Computed values

Task: estimate the vdW-DF2 result for a sheet of Hf2ZrTiS8 (Pm) (2 layers).
Answer: computed direct gap Eg,dir 0.670 eV

Q: What does r2SCAN give for Sn_In (next to 1 N) in In4NPAs2 (Pmm2, orthorhombic) (1-in-16 replacement)?
A: The lattice parameter a is 4.094 Å, the cell parameter along the b axis is 8.224 Å, the cell parameter along the c axis is 5.737 Å, the mean shortest interatomic distance from the doping site is 2.137 Å and the atomic volume change ΔΩ/Ω0 is 0.438 %.

Task: estimate the HSE06 result for SrV2O6 (C2/m).
Answer: computed band gap 4.0 eV

Task: estimate the HSE06 result for Y2Ag2MgGa2 (C2/m, monoclinic).
Answer: formation energy per atom -0.4 eV per atom

Task: estimate the r2SCAN+D3(BJ) result for a 2D form of ordered CuS0.5Te0.5 (P4mm, tetragonal) (N = 3 layers) (remark: doubtful).
Answer: workfunction 6.3 eV

Q: What does LDA give for gupeiite (Fe3Si)?
A: The electronic density of states near the Fermi level (within about 0.4 eV) is 1.033 states/eV per atom, the spin polarization around the Fermi energy is 13.61 % and the maximum local spin moment is 2.424 μB.
As measured, it has an ordered moment of 2.3 μB (DO3, for Fe, B site, neutron diffraction).

Q: What does SevenNet-l3i5 (machine-learned potential) give for Y3BiO4Se2 (Amm2, orthorhombic)?
A: The volume is 18 Å^3/atom.

Q: What does r2SCAN give for Ta2Ti3NbMo10 (Amm2)?
A: The mass density is 10.10 g/cm3, the nearest-neighbor distance averaged over all atoms is 2.736 Å, the lattice parameter a is 6.346 Å, the cell parameter along the b axis is 6.349 Å, the cell parameter along the c axis is 12.72 Å and the mean bond length at the Nb site for 8-fold coordination is 2.758 Å.

Task: estimate the PBEsol result for V2OH2F2 (C2/c, monoclinic) (remark: doubtful: the cell and its end members may not have kept one structure).
Answer: ΔH_mix relative to V2OF4 (C2/c) and V2OH4 (C2/c) 147.6 meV/atom

Task: estimate the r2SCAN result for neutral Vac_B in Al2BAs3 (Imm2, orthorhombic) (30-atom cell, chemical potentials of the pure elements).
Answer: formation energy 1.9 eV

Q: What does HISS+SOC give for a (001)-oriented surface of InSnI3 (C2/m, monoclinic) (11.6 Å thick film)?
A: The computed direct gap Eg,dir is 2.284 eV.

Task: estimate the LDA result for a neutral Al vacancy (next to 6 Al, 1 Pt and 7 Rh) in Rh5PtAl6 (Cmmm) (36-atom cell).
Answer: electronic density of states near the Fermi level (within about 0.4 eV) 0.282 states/eV per atom

Q: What does DD-r2SCANH give for Pb_Al in LiCd2AlSe4 (I-4, tetragonal) (1-in-5 replacement) (remark: doubtful)?
A: The computed width of the largest electronic gap close to EF is 1.055 eV.

Task: estimate the r2SCAN result for a (10-10)-oriented surface of ordered In0.5Ga0.5O (R-3m, rhombohedral) (5.2 Å thick film).
Answer: surface energy per unit area 1.3 J/m²

Task: estimate the r2SCAN result for a (101)-oriented surface of V5Cr4Ni (P4/mmm, tetragonal) (11.3 Å thick film).
Answer: electronic density of states near the Fermi level (within about 0.2 eV) 1.004 states/eV per atom

Task: estimate the HSE06 result for Pb_Cu (site 1 of 2) in kesterite Cu2ZnGeS4 (1-in-8 replacement) (remark: doubtful: it includes the strain energy of another functional's geometry).
Answer: energy of substitution 3.0 eV

Task: estimate the PBEsol result for neutral Pt_Hf (site 2 of 2) in Hf2Pt3Ni3 (P63/mmc, hexagonal) (48-atom cell, chemical potentials of the pure elements).
Answer: formation energy 3.9 eV

Task: estimate the HSE06 result for MnFe2PdNi2 (P4mm, tetragonal).
Answer: computed band gap 0.0 eV

Q: What does r2SCAN give for LaYMo2O8 (I-4m2, tetragonal)?
A: The volume is 15 Å^3/atom.

Q: What does HSE06 give for neutral Au_Pt (site 1 of 3) in Pt5AuZn2 (Pbam, orthorhombic) (32-atom cell, chemical potentials of the pure elements) (remark: doubtful: it includes the strain energy of another functional's geometry)?
A: The formation energy is 0.3 eV.

Q: What does PBEsol+D3(BJ) give for Te_I in NaICl2 (R-3m, rhombohedral) (1-in-7 replacement)?
A: The energy of substitution is 1.5 eV.

Task: estimate the PBEsol result for Cu3Sn (P63/mmc, hexagonal).
Answer: electronic density of states near the Fermi level (within about 0.4 eV) 0.263 states/eV per atom

Task: estimate the HSE06+D3(BJ) result for Al_Ta in 2H-TaSe2 (P63/mmc, hexagonal) (1-in-8 replacement) (remark: doubtful: the cells may differ in a second way, such as a distortion that only some of them made, so their differences needn't come from the stated change).
Answer: electronic density of states near the Fermi level (within about 0.4 eV) 0.307 states/eV per atom

Q: What does HSE06 give for a (110)-oriented surface of MgRuNiGa (F-43m, cubic) (8.4 Å thick film) (remark: doubtful: it includes the strain energy of another functional's geometry)?
A: The surface energy per unit area is 1.8 J/m².